HSE06 run on substitutional F on the O site in amorphous In-Ga-O (In:Ga = 1:2), at an O site originally bonded to Ga at 1.86 Å, Ga at 1.87 Å, Ga at 2.06 Å (remark: a learned potential made the glass; not checked against measurements; one site in one model) finished: O-vacancy filling reaction energy vs. ½F2 (q_empty = 0, q_filled = +1, EF at CBM, favorable below zero) = -4.54 eV, O-vacancy filling reaction energy vs. ½F2 (q_empty = +2, q_filled = +1, EF at CBM, favorable below zero) = -4.22 eV
transition-state theory on HSE06-D3(BJ)//r2SCAN+rVV10 run on Si(100)-(2×1):OH,H (one pair per dimer, OH confined to one side of the dimer row), reaction Si-H* + SiMe3(NMe2) → Si-SiMe3* + HNMe2 (SiMe3(NMe2) = (dimethylamino)trimethylsilane), 1.18 nm² cell, gas at 10 Pa (remark: r2SCAN+rVV10 missed its lab check on sticking probabilities; with estimated vibrations) finished: lg(k/s⁻¹) for the reaction starting from the adsorbed state, 250 °C = -2.7
r2SCAN + Landauer transport run on O at the Σ11 STGB (boundary plane (113), tilt axis [1-10]) in fcc Rh, interstitial, 8.35 solute atoms per nm² (remark: this method missed its lab check on pure metals' clean boundaries) finished: ΔγGB (specific resistance change from the clean GB) = 0.288 fΩ m², specific resistance = 0.482 fΩ m², R̄ = 53.1 %, area-normalized Landauer conductance = 1.102 ×10¹⁵ S/m²
PBEsol run on oxygen-deficient Al-doped rutile TiO2 (2 Ti-site Al and 1 O vacancy in 16 f.u.), lowest arrangement found, (101) film clamped to the lattice of RuO2, space group P1, the ideal rutile cell's axes (remark: not checked against measurements; the rutile cell can't hold a distortion that may lower it; for one orientation of the dopants) finished: unit cell parameter a = 4.603 angstrom, b-axis lattice constant = 4.466 angstrom, unit-cell edge length c = 2.944 angstrom, cell volume divided by the number of formula units = 30.26 Å3, largest departure of a unit-cell angle from 90° = 1.1 °